Calculated properties

We ran HSE06 on rhombohedral AuInS2 in #166 and found that its volume is 23.9 Å³/atom.

We ran LDA on tetragonal BaGa2GeMn in #123 and found that its calculated band gap is 0.00 eV.

We ran AFQMC on rhombohedral Al2MgO6Si in #148 and found that its cohesive energy is 6.092 eV/atom.

When V2Pt3Zn in P4/mmm is calculated with r2SCAN-L, the volume is 14.4 Å³/atom.

When GaBAs2 in P-4m2 is calculated with r²SCAN (remark: doubtful: two programs disagree under PBEsol), the lattice thermal conductivity along the c axis at 300 K is 49.30 W/(m K).

We ran r²SCAN on C40 tantalum digermanide and found that its lattice constant a is 4.971 Å, its lattice constant c is 6.741 Å, its density is 11.27 g/cm³, its mean distance to the nearest neighbour is 2.659 Å and its shortest distance from Ta to another atom is 2.673 Å. Experiment gives it a = 4.948 Å (CrSi2 type) and a density of 11.392 g/cm³ (CrSi2 type, X-ray density).

We ran r2SCAN+D3(BJ) on triclinic AgCuGeHgS3Te in #1 (remark: doubtful: the gap is so narrow that the bands may be inverted) and found that its electron effective mass is 0.07 m_e.

When trigonal Ba3Nb2O9Sr in #164 is calculated with r²SCAN, the formation energy is -3.18 eV/atom.

We ran HSE06+D3(BJ) on monoclinic S8SnTi2Zr in #10 and found that its calculated smallest direct gap is 1.243 eV.

We ran PBEsol on monoclinic Ca2O8Si3 in #12 and found that its bulk modulus is 165 GPa.

We ran PBEsol on chalcopyrite cadmium germanium diphosphide in #122 (-3% biaxial strain in the (110) plane, other dimensions held) and found that its energy relative to the unstrained cell is 23.06 meV/atom and its mean in-plane stress, positive in tension is -5.923 GPa.

We ran revPBE0 on trigonal ordered MgSe0.5Te0.5 in #156 and found that its calculated band gap is 3.35 eV.

When hexagonal Al3CoGa2Nb3 in #189 is calculated with PBEsol, the transverse speed of sound in a polycrystal is 3.272 km/s and the elastic Debye temperature is 440.2 K.

When SbInO3 in R3c is calculated with HSE06 (remark: doubtful: this method may have relaxed the cell to another structure than the given one), the calculated band gap is 4.10 eV.

We ran LDA on monoclinic Ba2Bi2O2Te3 in #12 (remark: doubtful: it includes the strain energy of another functional's geometry) and found that its formation energy is -1.51 eV/atom.

When tetragonal OPoSr2 in #129 is calculated with PET-MAD-S 1.6 (machine-learned potential), the lowest optical phonon at the zone centre (negative if imaginary) is 38.60 cm⁻¹.

When trigonal CdS2Sn in #156 (on the lattice of SnHgS2) is calculated with r²SCAN, the lowest optical phonon at the zone centre (negative if imaginary) is 11.95 cm⁻¹.

When LaPdZnGe2 in I-4m2 (-2% biaxial strain in the (110) plane) is calculated with r²SCAN, the volume is 19.0 Å³/atom.

We ran r²SCAN on triclinic tin(IV) oxide in #1 (remark: without LO-TO splitting) and found that its highest zone-center phonon is 886 cm-1. Measurements on SnO2 (rutile, P42/mnm) find a highest zone-centre phonon of 777 cm⁻¹ (single crystal, B2g mode).

We ran r²SCAN on tetragonal BiSbSc2Zr2 in #107 (on the lattice of Sc2Ti2BiSb) and found that its lowest optical phonon at the zone centre (negative if imaginary) is 77.44 cm⁻¹.

We ran TPSS on tetragonal AlBaCu2S4 in #121 (remark: doubtful: it includes the strain energy of another functional's geometry) and found that its formation energy is -0.96 eV/atom.

We ran r²SCAN on CaMgY4O8 in Amm2 and found that its mean distance from Mg to its 2 nearest neighbours is 2.079 Å.

We ran r²SCAN on orthorhombic copper metagermanate in #51 (-1.5% uniaxial strain along [010], other dimensions held) (remark: not the ground state) and found that its largest spin moment on one atom is 0.687 μB.

When cubic Al6CuRh in #225 is calculated with PET-OMAD-S (machine-learned potential), the volume is 14.4 Å³/atom.